Compound  Case  Method  Remark  Result
unmodified RuAl (110) surface  ordered monolayer of the carboxylic acid C5H10O2 (R-COOH → RCOO* + ½ H2, R = butyl), 3.19 molecules per nm², 2 per cell  rev-vdW-DF2  not checked against measurements; r2SCAN+rVV10's magnetism here may be an artefact  ΔE_rxn per molecule (vs uncoated surface + gas, negative if favourable) -1.65 eV; area-normalised energy of reaction between the uncoated substrate and the vapour (negative when exothermic) -5.3 eV/nm²; bare-surface work function Φ0 4.95 eV
amorphous phase of In-Ga-Zn-O with 3:2:1 cation stoichiometry  O atom (bonded to 1 In and 2 Ga; 3.89 Å from the defect) at interstitial H (charge -1; as H on metal; nearest metals In at 1.9 Å, In at 1.9 Å, Zn at 2.3 Å, In at 2.7 Å and Ga at 3.3 Å)  HSE06 on r2SCAN geometries  such values missed their lab check; a learned potential made the glass; usually not the lowest form at this charge  C_Q(¹⁷O) 5.13 MHz
a-InGaO (In:Ga = 1:1)  O atom (bonded to 2 In and 1 Ga at 1.81 to 2.17 Å) (the higher in coupling of 2 such), defect-free, quenched sample 7  r2SCAN  such values missed their lab check; a learned potential made the glass  C_Q(¹⁷O) 5.42 MHz; ηQ 0.60
otherwise clean (110)-oriented In₀.₅Ga₀.₅As surface  reaction H* + H* → H2(g) (recombinative desorption) at two bonded surface atoms (Ga-H and As-H), 1.46 nm² cell  transition-state theory on ωB97M-V//r2SCAN+rVV10  r2SCAN+rVV10 missed its lab check on barriers; a higher saddle may lie on the way; one random arrangement of the alloy  log10[k(400 °C)/s⁻¹] 1.8; log10[k(550 °C)/s⁻¹] 3.8; log10[k(700 °C)/s⁻¹] 5.3
α-cristobalite SiO₂(101) in reconstructed form, with surface NH₂, after adsorption of 4.9 HCl per nm²  removal of one surface atom as H2O(g), 1.63 nm² cell  RPBE//r2SCAN+rVV10  not checked against measurements; an upper bound; the surface is metastable, as it has a lower form  energy of removal at the most favourable site found, using surface ligands where any are needed 4.78 eV
single Pt atom adsorbed at the B step edge (triangular microfacet) of Co(0001)  -  transition-state theory on r2SCAN+rVV10 with RPBE's prefactor  this method missed its lab check on barriers; the adatom is metastable, as it's lower once it enters or rearranges the surface; only a scale, as the barrier is under 3 kT  terrace site-to-site jump frequency per path at 25 °C 2.8e+11 s⁻¹; terrace site-to-site jump frequency per path at 100 °C 4e+11 s⁻¹; terrace site-to-site jump frequency per path at 250 °C 5.9e+11 s⁻¹; terrace site-to-site jump frequency per path at 400 °C 7.4e+11 s⁻¹
Ag adatom on bare TiC(100)  -  r2SCAN+rVV10  this method missed its lab check on metal adatoms  Ead, free-atom reference (negative for exothermic adsorption) -1.813 eV
TS of the ligand exchange Si(CH₂CH₃)(CH₃)₃(g) + Zn(C₂H₅)₂(g) → Si(CH₂CH₃)₂(CH₃)₂(g) + Zn(C₂H₅)(CH₃)(g)  singlet path  ωB97X-D3(BJ)  -  r_Si–C (breaking bond) 2.33 Å; MBO(Si–C) for the breaking bond 0.44; r_Zn–C (breaking bond) 2.15 Å; MBO(Zn–C) for the breaking bond 0.45; d(Si–C) of the forming bond 2.31 Å; Mayer bond order of the incipient Si···C bond 0.47